DFT results

Tl2GeSe3 [P-1, triclinic] was studied in DFT-HSE06, where its calculated band gap equals 1.47 eV. In experiments on it, the band gap is 1.7 eV (triclinic).
Within TASK, HfSnS4 [P-3m1, trigonal] is found to have a calculated band gap of 1.95 eV.
Within GLLB-SC, NiAs-type magnesium telluride is found to have a calculated band gap of 2.33 eV. Experiment gives MgTe (phase not stated) a band gap of 3.5 eV (approximate).
Within DFT (LDA), C4Cl4S3 [P-1, triclinic] is found to have a calculated band gap of 1.48 eV.
Within DFT-HSE06, YNi2B2 [Fddd, orthorhombic] (uniaxial strain ∥ [001]: +2%) is found to have a calculated band gap of 0.00 eV.
Within DFT-r2SCAN, GeSn6C [R3m, rhombohedral] (under 2 GPa) is found to have a calculated band gap of 0.00 eV.
Ca2AgHgAs2 [P-6m2, hexagonal] was studied in DFT-PBEsol, where its calculated band gap equals 0.00 eV.
Within B3PW91, C2H12In2N2 [P2_1/c, monoclinic] is found to have a calculated band gap of 5.59 eV.
Within DFT-HSE06, BeZn3Se4 [P-43m, cubic] (uniaxial strain ∥ [001]: +3%) is found to have a calculated band gap of 2.81 eV.
YSc3In2N6 [Amm2, orthorhombic] (under biaxial strain of -2.4% in the (001) plane) was studied in rSCAN, where its calculated band gap equals 1.08 eV.
Within evGW0@r2SCAN, C8H7NO2 [P2_1, monoclinic] (under 0.5 GPa) is found to have a calculated band gap of 4.85 eV.
Within DFT-HSE06, Hf5C4O [R-3m] (-3% uniaxial strain along [11-20]) is found to have a calculated band gap of 0.00 eV.
Within EV93, AlB4NP4 [R3m] (at 5 GPa) is found to have a calculated band gap of 0.00 eV.
Within r2SCAN+rVV10, Sc2S2Te [I4/mmm, tetragonal] is found to have a calculated band gap of 0.72 eV.
Sn4SSe6Te [P3m1] (+4.5% uniaxial strain along [11-20]) was studied in HISS, where its calculated band gap equals 0.00 eV.
Within DFT-HSE06, AgAu2Pb [Cmc2_1, orthorhombic] (ε_biax = -2.25% in the (100) plane, all other strains zero) is found to have a calculated band gap of 0.00 eV.
Within DFT-HSE06, Pb2Sn2HgS5 [Cm, monoclinic] (under biaxial strain of +0.5% in the (001) plane) is found to have a calculated band gap of 1.00 eV.
Within r2SCAN-L, CoPt3 [P4/nmm] is found to have a calculated band gap of 0.00 eV.
CdCu8 [I4/mmm, tetragonal] was studied in DFT-PBEsol, where its calculated band gap equals 0.00 eV.
C6H5BrN2 [P-1, triclinic] was studied in HSE06+D3, where its calculated band gap equals 3.02 eV.
HfFeHg4 [F-43m, cubic] was studied in DFT (LDA), where its calculated band gap equals 0.00 eV.
Ba2BiBr [R-3m] was studied in DD-RSH-CAM, where its calculated band gap equals 1.62 eV.
K2PdS2 [Cmc2_1, orthorhombic] was studied in DFT-HSE06, where its calculated band gap equals 2.37 eV.
Within DFT-HSE06, Ni3Tl2SeS [R3m, rhombohedral] is found to have a calculated band gap of 0.00 eV.